NbRu$_3$Si$_2$ (P4/mmm), niobium-site molybdenum, 1 in 4 by PET-OMAD-S (machine-learned potential) => substitution energy 0.41 eV
Au3Cu (Pm-3m), Cd substituting for Au, 1 in 24 by AM05 (remark: doubtful: it includes the strain energy of another functional's geometry) => substitution energy -0.33 eV
GeBiTe$_3$ (P$\bar{3}$1m), bismuth-site tin, 1 in 6 by r²SCAN+D3(BJ) => substitution energy 0.18 eV
Hg2STe (I-42d), I substituting for S, 1 in 8 by r²SCAN+D3(BJ)-ATM => substitution energy 0.10 eV
La3Rh2C2N3 (I4/mmm), O substituting for C, 1 in 10 by SOGGA (remark: doubtful: it includes the strain energy of another functional's geometry) => substitution energy -0.07 eV
niobium diselenide (P$\bar{6}$m2), selenium-site silicon (site 4 of 4), 1 in 24 by rVV10 => substitution energy 2.43 eV
Sn$_2$Ge$_5$ (Cm), germanium-site arsenic (site 3 of 10), 1 in 30 by OFR2 (remark: doubtful: it includes the strain energy of another functional's geometry) => substitution energy 0.19 eV
ruthenium trioxide (P6$_3$22), oxygen-site phosphorus, 1 in 18 by DFT (r2SCAN) => substitution energy -2.96 eV
Ca$_2$Ga$_2$O$_5$ (Ima2), gallium-site copper (6-fold site), 1 in 8 by DFT (r2SCAN) => substitution energy 3.87 eV
BaNiCu$_2$ (R$\bar{3}$m), copper-site zinc, 1 in 16 by DFT (r2SCAN) => substitution energy -0.38 eV
Hf$_3$ZrFe$_4$ (P4/mmm), iron-site osmium (next to 4 Hf and 4 Zr), 1 in 16 by MACE-MPA-0 (machine-learned potential) => substitution energy -0.80 eV
La$_2$AuCu$_2$ (P4/mbm), copper-site zinc, 1 in 12 by DFT (r2SCAN) => substitution energy -0.05 eV